DFT results

Task: estimate the DFT-r2SCAN result for an O atom (bonded to 4 Zn; 2.86 Å from the defect) at an O vacancy holding two H (charge 0; as two H on metals; the missing O was bonded to 1 Ga and 3 Zn; nearest metals Zn at 1.6 Å, Ga at 1.9 Å, Zn at 1.9 Å, Zn at 3.0 Å and Zn at 3.2 Å) in amorphous Ga-Zn oxide (Ga:Zn = 1:2) (remark: such values missed their lab check; a learned potential made the glass).
Answer: oxygen-17 quadrupolar coupling C_Q 1.69 MHz and η$_Q$ 0.44

Task: estimate the transition-state theory on ωB97M-V//r2SCAN+rVV10 result for the reaction O-H* + Hf(OiPr)4 → O-Hf(OiPr)3* + iPrOH (Hf(OiPr)4 = tetraisopropoxohafnium) on amorphous SiO$_2$ film surface with an areal OH density of 4.1/nm² (1.45 nm² cell, gas at 10 Pa) (remark: not checked against measurements; one patch of a glass that a learned potential made; the slab has a lower form).
Answer: E$_A$ (Arrhenius) for volatile product desorption at 250 °C 0.85 eV and log10[k$_{des}$(product) (s⁻¹)] at 250 °C 9.4

Task: estimate the harmonic transition-state theory on RPBE//rev-vdW-DF2 result for the reaction Pt(MeCp)(CH3)3* → Pt(MeCp)(CH2)(CH3)2* + H* on Si-terminated PtSi(011) (axes b < a < c).
Answer: base-10 logarithm of the forward reaction rate constant in s⁻¹ at 200 °C -3.6, base-10 logarithm of the forward reaction rate constant in s⁻¹ at 300 °C -0.8, base-10 logarithm of the forward reaction rate constant in s⁻¹ at 400 °C 1.2, log10 of the reverse rate constant in s⁻¹ at 300 °C, per site at unit coverages -7.5 and log10 of the fraction of gas-phase collisions with the surface that lead to reaction at 300 °C -20.1

Task: estimate the rev-vdW-DF2 result for the step BF* + H* → HF* + B* on the (110) facet of Mo (remark: not checked against measurements).
Answer: ΔE of reaction with adsorbates at infinite separation 2.05 eV

Q: What does transition-state theory on PBE0-D3(BJ) give for the gas-phase reaction Ru(acac)2(CO)2 + NH3 → Ru(NH2)(acac)(CO)2 + Hacac (acac: acetylacetonato) (remark: not checked against measurements; the saddle lies below the separated products; a lower saddle may have been missed; the barrier from the reactants' complex may be much higher)?
A: The base-10 logarithm of the per-molecule reaction rate in s⁻¹ at 200 °C and p(co-reactant) = 100 Pa is -7.5, the base-10 logarithm of the per-molecule reaction rate in s⁻¹ at 300 °C and p(co-reactant) = 100 Pa is -5.7 and the base-10 logarithm of the per-molecule reaction rate in s⁻¹ at 400 °C and p(co-reactant) = 100 Pa is -4.4.

Q: What does B2GP-PLYP-D3(BJ)//ωB97X-D3(BJ) give for the gas-phase dissociative ionization e⁻ + Si(NMe2)3(OiPr) → Si(NMe2)2(OiPr) + NMe2⁺ + 2 e⁻ (remark: not checked against measurements; a ground state's spin is unsure; the ion is taken intact, though it has a lower isomer)?
A: The thermochemical threshold E$_{th}$(0 K) is 13.08 eV.

Q: What does LAK on r2SCAN geometries give for an H atom (neighbours In at 2.25 Å (which has 4 O); nearest O at 2.32 and 2.63 Å) with the most spin in its sphere at interstitial H (charge 0; as H on metal; nearest metals In at 2.2 Å, Ga at 2.7 Å, Ga at 2.9 Å, Zn at 3.0 Å and Zn at 3.0 Å) in amorphous InGaZnO_x (In/Ga/Zn molar ratio 1/3/2) (remark: a learned potential made the glass; this form is never the stable one in HSE06)?
A: The s-orbital spin population in the atom's PAW sphere is 0.324 electrons.

Q: What does PBEsol at r2SCAN's lattice give for a complex of a nitrogen substitutional on oxygen and a nitrogen substitutional on oxygen in beta-gallium(III) oxide in C2/m (charge 0, at a 3-fold site of O, C2h symmetry, atom: the other of the defect's two N, with 1 N and 3 Ga as neighbours)?
A: The highest local vibrational mode (LVM) frequency with only this atom allowed to move is 651 cm-1.

Q: What does DFT-HSE06 give for B on Be's site in wurtzite BeO in P63mc (charge -1, B relaxed off the site)?
A: The minimum principal value of the onsite force-constant tensor Φ$_{ii}$ of the boron atom is 23.7 eV/Å², the intermediate principal value of the onsite force-constant tensor Φ$_{ii}$ of the boron atom is 27.6 eV/Å² and the on-site force constant of B along the stiffest direction is 32.1 eV/Å².

Task: estimate the r2SCAN+rVV10 result for a surface Ni atom (bonded to 4 Si, and to Cl of the adsorbate; 0.2 Å above the adsorbate-free surface's top heavy atom) beside reacted GaCl3 (split into Cl2Ga (on Ni and Si) and Cl (on Si)) on bare (010) surface of NiSi (space group Pnma, b < a and b < c) (coverage 0.89 per nm²) (remark: the thin slab distorts; the surface is metastable, as it has a lower form; other products may be lower).
Answer: shortest Ni–Si bond length 2.22 Å, longest Ni–Si bond length 2.34 Å and Ni–Cl bond length to the adsorbate 2.32 Å

Q: What does one-shot HSE06 on r2SCAN+rVV10 orbitals and geometries give for an unsupported 8-cation-layer (101) slab cleaved from ferroelectric o-HfO$_2$ (Pca21) (polar axis c, in-plane lattice relaxed, with areas as cut, with 1 × (OH⁻ added on the positive face and H⁺ added on the negative face) per 36 Å² cell) (remark: this method missed its lab check; sensitive to the arrangement of H; the k-mesh can miss a band edge)?
A: The bulk-based ionization potential (IP) of the positive polar face is 7.05 eV and the IE from the bulk valence band edge (P⁻ face) is 7.03 eV.

Task: estimate the HSE06 + Boltzmann transport with a constant relaxation time result for monoclinic BaSb$_3$ in C2/m (r2SCAN structure, axes c < b < a) (remark: the same calculation in r2SCAN missed its lab check on Hall coefficients for a constant mean free path; without dispersion, so weakly bound layers or chains may lie too far apart; its Fermi surface is small, so slight doping could change this greatly; the mean Hall coefficient's sign depends on the scattering that is assumed; so anisotropic that a polycrystal's value can lie far from the mean).
Answer: orientationally averaged weak-field ordinary Hall coefficient at 295 K -2.41 ×10⁻¹⁰ m³/C

Q: What does CCSD(T)//PBE0-D3(BJ) give for the gas-phase reaction SiH2(NMe2)2 → SiH2(NMe2) + NMe2 (remark: not checked against measurements)?
A: The bond dissociation enthalpy at 298 K is 390.8 kJ mol⁻¹.

Q: What does transition-state theory on optB88-vdW//r2SCAN+rVV10 give for tetrakis(ethylmethylamido)hafnium adsorbed on a full inhibitor layer of butylphosphonic acid (bound by BuPO3H2 → PC4H10O3* + ½ H2; 5.4 per nm²) on clean (111) surface of copper (1.48 nm² cell) (remark: not checked against measurements; with estimated vibrations)?
A: The 150 °C rate constant for desorption as the intact molecule, as log10(k/s⁻¹) is 11.9.

Q: What does DFT-r2SCAN give for Ca/Ta co-substituted wurtzite GaN with cation-site fractions of 33.3% Ca and 16.7% Ta (stress-free, one quasi-random Ga24Ca16Ta8N48 cell) (remark: not checked against measurements; functionals disagree widely)?
A: The squared thickness-mode coupling factor k_t² is 3.9 %.

Task: estimate the r2SCAN+rVV10 result for one Ne atom in F-doped silicon oxide (SiOF) with 7 at.% F (amorphous Si$_{36}$F$_8$O$_{68}$ model) (at one cell's bottleneck, centred 2.44 Å from the nearest atom of the undisturbed glass, closest contact Ne to F 2.61 Å) (remark: the glass is a bond-switching model; the top is approximate, as no saddle converged).
Answer: jump distance 3.9 Å, maximum net host-atom displacement Δr$_{max}$ for the jump 0.2 Å, diffusion barrier of that individual hop from its less stable site, with coarser settings 0.06 eV and E$_{TS}$ − E(deeper site) for that single hop at coarser settings 0.09 eV

Q: What does r2SCAN with spin–orbit coupling + Boltzmann transport with a constant relaxation time give for tetragonal LaPtGe in I4$_1$md (r2SCAN structure) (remark: the same calculation in r2SCAN missed its lab check on Hall coefficients for a constant mean free path)?
A: The weak-field ordinary Hall coefficient at 295 K with the magnetic field along the a axis is 3.81 ×10⁻¹⁰ m³/C, the ordinary part of the weak-field Hall coefficient at 295 K for H//c (R$_H$ < 0 if electron-like) is -1.02 ×10⁻¹⁰ m³/C and the orientationally averaged weak-field ordinary Hall coefficient at 295 K is 2.20 ×10⁻¹⁰ m³/C.

Task: estimate the ωB97M-V//r2SCAN+rVV10 result for the reaction Al(Me2amd)3* → Al vacancy + Al(Me2amd)3(g) (Me2amd = N,N'-dimethylacetamidinate) at a top Al atom (originally bonded to 3 O and 3 F) on fluorinated alpha-Al$_2$O$_3$(0001), 15.3 F/nm² (1.37 nm² cell) (remark: not checked against measurements; a state may be metastable).
Answer: energy to desorb the etch product 1.01 eV

Q: What does LAK with a full core hole on r2SCAN geometries give for an O atom (of a hydroxyl; neighbours In at 2.14 Å (which has 6 O), In at 2.17 Å (6 O), In at 2.20 Å (5 O); H at 1.044 Å; 1.04 Å from the defect) at interstitial H (charge +1; as a hydroxyl; nearest metals In at 2.5 Å, In at 2.6 Å, In at 2.7 Å, In at 2.7 Å and In at 2.7 Å) in glassy In$_2$O$_3$ (1 eV broadening, energy scale calibrated to ZnO's measured peak) (remark: not checked against measurements; a learned potential made the glass)?
A: The O K-edge σ$_{abs}$ at peak 1 of 2 is 0.66 Mb and the O K-edge XAS intensity at the top of peak 2 of 2 (as a cross section) is 1.48 Mb.

Task: estimate the DFT-HSE06 result for a substitutional antimony atom in germanium-I (remark: this method missed its lab check).
Answer: most positive stable charge state 1 e and minimum stable charge state 0.00 e

Task: estimate the ωB97X-D3(BJ) result for gaseous Mo(CO)(NO)⁻ (singlet, anion of: carbonyl(nitrosyl)molybdenum).
Answer: Hirshfeld charge on Mo -0.20 e, Hirshfeld partial charge on the carbonyl (CO) ligand -0.36 e and Hirshfeld charge on the nitrosyl ligand -0.44 e

Q: What does B2GP-PLYP-D3(BJ)//ωB97X-D3(BJ) give for the gas-phase ion-pair formation e⁻ + IrMeF → IrF⁻ + CH3⁺ + e⁻ (remark: not checked against measurements; a ground state's spin is unsure)?
A: The thermochemical threshold E$_{th}$(0 K) is 10.88 eV.

Task: estimate the r2SCAN+rVV10//rev-vdW-DF2 result for cyclo[C(CH2CH3)(SiCl)CHCHCHCH] adsorbed on Si-terminated NiSi2(111) (remark: the same calculation in rev-vdW-DF2 missed its lab check).
Answer: formation energy referenced to gas-phase CH$_4$, SiH$_4$, HCl and H$_2$ 5.88 eV

Q: What does DFT (LDA) give for Pca2₁ HfO$_2$ with 6.25% Ce on the cation sites (clamped to the polar phase's (001) plane at +2% biaxial strain, in its own lowest orientation, one quasi-random Hf30Ce2O64 cell) (remark: not checked against measurements)?
A: The shortest axis of the pseudocubic unit cell is 4.939 Å, the pseudocubic lattice parameter b$_{pc}$, with a$_{pc}$ ≤ b$_{pc}$ ≤ c$_{pc}$ is 5.106 Å and the largest of the three pseudocubic cell lengths is 5.304 Å.

Q: What does optB88-vdW//r2SCAN+rVV10 give for the reaction C2H5S* → C2H4 + SH* at a full inhibitor layer of ethanethiol (bound by EtSH → C2H5S* + ½ H2; 6.3 per nm²) on bare Ru(0001) (1.57 nm² cell) (remark: r2SCAN+rVV10 missed its lab check on layers' densities and losses; a higher saddle may lie on the way; the path was followed in a higher electronic state; the saddle covers only part of the step)?
A: The activation barrier is 1.60 eV.

Q: What does scalar-relativistic r2SCAN give for the isolated neutral Si–Os diatomic system (lowest electronic state found, relative to the separate atoms) (remark: not checked against measurements)?
A: The interaction energy at a separation of 0.25 Å is 9915.1 eV, the interaction energy at a separation of 0.3 Å is 6324.0 eV, the interaction energy at a separation of 0.35 Å is 4240.4 eV, the interaction energy at a separation of 0.4 Å is 2950.9 eV, the interaction energy at a separation of 0.45 Å is 2095.4 eV and the interaction energy at a separation of 0.5 Å is 1510.4 eV.

Task: estimate the ωB97X-D3(BJ) result for gaseous GeH2(SMe2)⁻ (doublet, in loosely held pieces, anion of: (dimethyl sulfide)dihydridogermanium).
Answer: Hirshfeld charge on Ge -0.54 e and Ge Hirshfeld spin population 0.89

Q: What does DFT-r2SCAN give for cubic LiRuGa$_2$ in Fm-3m (remark: not checked against measurements)?
A: The PDOS_Ga-p(E$_F$)/ΣPDOS(E$_F$) is 36 % and the percentage Ga d character of the projected density of states at the Fermi level is 1 %.

Task: estimate the DFT (LDA) result for monoclinic P21/c ZrO$_2$ co-doped with Gd (6.25%) and Ta (6.25%) on the cation sublattice (stress-free, one quasi-random Zr28Gd2Ta2O64 cell).
Answer: orientationally averaged static dielectric constant, clamped cell 20.0, lowest principal static κ at fixed strain 16.1, intermediate principal low-frequency dielectric constant at constant strain, ionic plus electronic 20.9 and largest principal static dielectric constant at fixed strain 22.8

Q: What does rev-vdW-DF2 with HSE06 band edges give for a palladium substitutional on tungsten in tungstenite (tungsten disulfide) in P6$_3$/mmc (with the pure elements as reservoirs) (remark: not checked against measurements)?
A: The ΔH$_f$ (E$_F$ = E$_{VBM}$ + E$_g$/2) is 4.74 eV and the favoured charge state with the Fermi energy at the middle of the band gap is -1 e.

Q: What does PBE0-D3(BJ)//ωB97X-D3(BJ) give for the gas-phase dissociative electron attachment e⁻ + TiCp(OH)3 → TiCp(OH)2⁻ + OH (remark: not checked against measurements; a ground state's spin is unsure)?
A: The thermochemical threshold E$_{th}$(0 K) is 3.86 eV.

Q: What does r2SCAN-D4//ωB97X-D3(BJ) give for gaseous GeH2Et (name: ethyldihydridogermanium) (remark: not checked against measurements)?
A: The VIE is 8.07 eV, the AIE is 7.31 eV, the vertical first electron affinity is 0.75 eV, the EA_adiab is 1.41 eV and the anion VDE is 1.86 eV.